Calculated properties

compound; case; theory; remark; result
the reaction RuO4* → RuO3* + O* on Ru/Si-terminated CsCl-type RuSi(110) precovered with 6.2 Cl per nm²; 0.97 nm² cell; harmonic transition-state theory on rev-vdW-DF2; "this method missed its lab check on clean surfaces' barriers; the surface itself rearranges; the layer rearranges into a higher form than its reference, and a lower one may exist; the saddle has no imaginary mode on a rigid slab; the search may have missed a lower arrangement of the layer; may be too fast, as any rise to the separated fragments isn't counted"; "log10 of the forward rate constant in s⁻¹ at 200 °C 11.0; log10 of the forward rate constant in s⁻¹ at 300 °C 11.4; log10 of the forward rate constant in s⁻¹ at 400 °C 11.6"
dissociation step *RuCl(CO)3 → *RuCl(CO)2 + *CO on the (0001) facet of Ru; -; harmonic transition-state theory on RPBE//rev-vdW-DF2; "a ligand is bound by another atom than usual; an earlier saddle may be higher"; "log10 of the forward rate constant in s⁻¹ at 200 °C 11.3; log10 of the forward rate constant in s⁻¹ at 300 °C 11.8; log10 of the forward rate constant in s⁻¹ at 400 °C 12.2"
Al(CH3)3* ⟶ Al(CH3)2* + CH3* on Al/Rh-terminated RhAl(110) with an Cl areal density of 5.9 atoms per nm²; 1.01 nm² cell; harmonic transition-state theory on r2SCAN+rVV10//rev-vdW-DF2; "the same calculation in rev-vdW-DF2 missed its lab check on clean surfaces' barriers; the layer rearranges into a higher form than its reference, and a lower one may exist"; "log10 of the forward rate constant in s⁻¹ at 200 °C 9.2; log10 of the forward rate constant in s⁻¹ at 300 °C 10.0; log10 of the forward rate constant in s⁻¹ at 400 °C 10.5; log10(k_rev/s⁻¹) at 300 °C, per site at unit coverages 6.1; log10 of the reactive sticking coefficient at 300 °C, neglecting site blocking by the layer -0.6"
reaction Cu(dmap)2* + H* → Cu(dmap)* + Hdmap* on Al-terminated θ-CuAl2(001); Hdmap: 1-dimethylamino-2-propanol, dmap: 1-dimethylamino-2-propoxide; harmonic transition-state theory on optB88-vdW//rev-vdW-DF2; "the same calculation in rev-vdW-DF2 missed its lab check on barriers; a bond is so stretched that an adsorbate may be little more than its pieces"; "200 °C forward rate constant per site at unit coverages, log10(k/s⁻¹) -1.9; 300 °C forward rate constant per site at unit coverages, log10(k/s⁻¹) 0.8; 400 °C forward rate constant per site at unit coverages, log10(k/s⁻¹) 2.6"
Al(CH3)ClI* → Al(CH3)Cl* + I* on the Al-terminated D0₂₃ ZrAl3(110) surface; -; harmonic transition-state theory on optB88-vdW//rev-vdW-DF2; "the same calculation in rev-vdW-DF2 missed its lab check on barriers; no saddle, as the path falls straight to the products"; "log10 of the forward rate constant in s⁻¹ at 200 °C 12.9; log10 of the forward rate constant in s⁻¹ at 300 °C 12.8; log10 of the forward rate constant in s⁻¹ at 400 °C 12.7; log10(k_rev/s⁻¹) at 300 °C, per site at unit coverages 11.1; log10 of the reactive uptake coefficient per gas-surface collision at T = 300 °C 0.0"
elementary step WO2Cl2(ads) + H(ads) → WO2Cl(ads) + HCl(ads) on tetragonal WSi2(112) (Si termination) precovered with 7.2 H nm⁻²; 1.24 nm² cell; harmonic transition-state theory on r2SCAN+rVV10//rev-vdW-DF2; "the same calculation in rev-vdW-DF2 missed its lab check on clean surfaces' barriers; the layer rearranges into a higher form than its reference, and a lower one may exist; may be too fast, as any rise to the separated fragments isn't counted"; "200 °C forward rate constant per site at unit coverages, log10(k/s⁻¹) -4.9; 300 °C forward rate constant per site at unit coverages, log10(k/s⁻¹) -1.7; 400 °C forward rate constant per site at unit coverages, log10(k/s⁻¹) 0.6"
SiH4* → SiH3* + H* on Rh(111) precovered with 1.3 hfac nm⁻²; 1.57 nm² cell, hfac: hexafluoroacetylacetonate; harmonic transition-state theory on r2SCAN+rVV10//rev-vdW-DF2; "the same calculation in rev-vdW-DF2 missed its lab check on clean surfaces' barriers; an adsorbed state may be short-lived; only a state on top of the layer, and a chemisorbed one may have been missed; it may split as it lands; no saddle, as the path falls straight to the products; the slab's lower magnetic state isn't used; further bonds break past the saddle"; "log10 of the forward rate constant in s⁻¹ at 200 °C 12.6; log10 of the forward rate constant in s⁻¹ at 300 °C 12.6; log10 of the forward rate constant in s⁻¹ at 400 °C 12.6"
MoOCl4* → MoOCl3* + Cl* on H-precovered, Si-terminated tetragonal MoSi2(112) (7.3 H/nm²); 1.24 nm² cell; harmonic transition-state theory on RPBE//rev-vdW-DF2; "the layer rearranges into a higher form than its reference, and a lower one may exist; the saddle has no imaginary mode on a rigid slab; the surface itself rearranges; may be too fast, as any rise to the separated fragments isn't counted"; "log10 of the forward rate constant in s⁻¹ at 200 °C 9.9; log10 of the forward rate constant in s⁻¹ at 300 °C 10.3; log10 of the forward rate constant in s⁻¹ at 400 °C 10.7"
the reaction Ru(EtCp)2* → Ru(EtCp)* + (EtCp)* on Al-terminated RuAl(100) precovered with 13.6 H per nm²; 1.61 nm² cell; harmonic transition-state theory on RPBE//rev-vdW-DF2; "DFT didn't follow the whole path; may be too fast, as any rise to the separated fragments isn't counted"; "log10 of the forward rate constant in s⁻¹ at 200 °C -2.7; log10 of the forward rate constant in s⁻¹ at 300 °C -0.1; log10 of the forward rate constant in s⁻¹ at 400 °C 1.8"
reaction Ni(iPr-dad)* → Ni* + iPr-dad* on Ni/Si-terminated NiSi(111); iPr-dad: 1,4-diisopropyl-1,4-diazabutadiene; harmonic transition-state theory on rev-vdW-DF2; "this method missed its lab check on barriers; the saddle has no imaginary mode on a rigid slab"; log10 of the forward rate constant in s⁻¹ at 200 °C 2.4
dissociation of adsorbed CH3CH2OH into adsorbed CH3CH2O and H on C6H6-precovered Mo(110) (1.7 C6H6 per nm²); 1.75 nm² cell; harmonic transition-state theory on optB88-vdW//rev-vdW-DF2; the same calculation in rev-vdW-DF2 missed its lab check on clean surfaces' barriers; "log10 of the forward rate constant in s⁻¹ at 200 °C 13.0; log10 of the forward rate constant in s⁻¹ at 300 °C 13.0; log10 of the forward rate constant in s⁻¹ at 400 °C 13.0; log10(k_rev/s⁻¹) at 300 °C, per site at unit coverages -2.3"
dissociation step *CHCCHCHC → *CCHCHC + *CH on the (111) facet of Pt; -; harmonic transition-state theory on optB88-vdW//rev-vdW-DF2; "the same calculation in rev-vdW-DF2 missed its lab check on barriers; the saddle has no imaginary mode on a rigid slab"; "log10 of the forward rate constant in s⁻¹ at 200 °C -1.3; log10 of the forward rate constant in s⁻¹ at 300 °C 1.2; log10 of the forward rate constant in s⁻¹ at 400 °C 3.0; log10(k_rev/s⁻¹) at 300 °C, per site at unit coverages -0.3"